First-principles data

We ran r2SCAN+rVV10 on a 2-atom Pd cluster on TiN(111), with a full layer of O in the places of the next N (lowest form found, unreacted with the surface) (remark: this method missed its lab check; an idealized termination) and found that its binding energy per atom against isolated adatoms (positive if bound) is 0.14 eV, its energy to detach one atom as an isolated adatom is 0.27 eV and its binding energy per atom against free atoms (positive if bound) is 1.96 eV.
We ran r2SCAN+rVV10 on a supported Pd_3 cluster on bare c-TaN(100) with a distorted substrate (most stable structure located, not reacted with the substrate) (remark: this method missed its lab check; the slab's magnetism may be an artefact; a soft, vacancy-free slab, unlike the real crystal) and found that its binding energy per atom against isolated adatoms (positive if bound) is 0.40 eV, its energy to detach one atom as an isolated adatom is 0.84 eV and its binding energy per atom against free atoms (positive if bound) is 3.74 eV.